DFT results

* CH2CHCHCH* + O* -> CH2CHCHC* + OH* on Ru (10-11): RPBE//rev-vdW-DF2 activation barrier from reactants adsorbed at infinite separation 1.06 eV
* reaction MoCp(CO)2(NO)* + O* → MoCp(CO)(NO)* + CO2* on Mo(111): r2SCAN+rVV10//rev-vdW-DF2 (remark: the same calculation in rev-vdW-DF2 missed its lab check; a much lower path may exist; only an estimate, as no saddle converged) activation barrier from reactants adsorbed at infinite separation 2.87 eV
* F* + H2* → H* + HF* on Ir(211): r2SCAN+rVV10//rev-vdW-DF2 (remark: the same calculation in rev-vdW-DF2 missed its lab check; the program warned about an electronic state; the path may rise further; only an estimate, as no saddle converged) activation barrier from reactants adsorbed at infinite separation 0.11 eV
* CH2CCHCH* + O* -> CHCHCCH* + OH* on Rh (111): optB88-vdW//rev-vdW-DF2 (remark: the same calculation in rev-vdW-DF2 missed its lab check) activation barrier from reactants adsorbed at infinite separation 1.52 eV